First-principles data

Calculations on cation-anion co-doped m-ZrO<sub>2</sub> (P21/c), Al on 3.12% of cation sites, F on 1.56% of anion sites (fully relaxed, single Zr<sub>31</sub>AlO<sub>63</sub>F SQS) with r²SCAN yield a mean static permittivity (at fixed strain) of 19.8, a lowest principal static permittivity (at fixed strain) of 16.4, a middle principal static permittivity (at fixed strain) of 20.9 and a highest principal static permittivity (at fixed strain) of 22.0.

With HSE06 ΔSCF on r²SCAN+rVV10 geometries, we obtain for a C atom (in C2H7OSi; bonded to 3 H and Si; one of 2 alike) of the adsorbed product of the step O-SiMe2(NMe2)* + H2O → O-SiMe2(OH)* + HNMe2 (earlier: SiMe2(NMe2)2 binds at O-H and loses NMe2 as HNMe2) on hydroxylated α-Al2O3(0001), with 15.3 bridging OH per nm² (coverage 0.73 per nm²) (remark: its lab check passed, but had no case like this; the product may have lower forms) a core-level C 1s binding energy (from the vacuum level of the adsorbate-free surface, calibrated to one measured line) of 288.46 eV.

Calculations on Ga on Si's site next to Ga on Si's site in diamond cubic Si (Fd-3m) (in its lowest form at each charge) with HSE (remark: the pair may not be bound) yield a transition level above the valence band top at a hydrostatic volume change of -1.5% (-1/-2) of 0.903 eV, a transition level above the valence band top at a hydrostatic volume change of +1.5% (-1/-2) of 0.920 eV, a transition level above the valence band top at -2% biaxial strain in the (001) plane in the most favourable orientation (-1/-2) of 0.826 eV, a transition level above the valence band top at +2% biaxial strain in the (001) plane in the most favourable orientation (-1/-2) of 0.773 eV, a transition level above the valence band top at -1% strain under uniaxial stress along [110] in the most favourable orientation (-1/-2) of 0.864 eV and a transition level above the valence band top at +1% strain under uniaxial stress along [110] in the most favourable orientation (-1/-2) of 0.898 eV.

Calculations on a Zn atom (neighbours O at 1.89, 1.96 and 2.01 Å; nearest metal In at 2.86 Å; 2.28 Å from the defect) at an O vacancy (charge +1; the missing O was bonded to 4 Zn; nearest metals Zn at 1.9 Å, Zn at 2.1 Å, Zn at 2.3 Å, Zn at 2.4 Å and Zn at 3.4 Å) in a-In-Zn-O (cation ratio In:Zn = 1:3) with r²SCAN (remark: not checked against measurements; a learned potential made the glass; the structure isn't a minimum in HSE06; it may ionize in a larger cell; the isotropic part lacks core polarization; this form is never the stable one in HSE06) yield an isotropic ⁶⁷Zn hyperfine coupling of 28.9 MHz, a principal ⁶⁷Zn hyperfine value (smallest in size) of 25.0 MHz, a principal ⁶⁷Zn hyperfine value (middle in size) of 27.5 MHz and a principal ⁶⁷Zn hyperfine value (largest in size) of 34.2 MHz.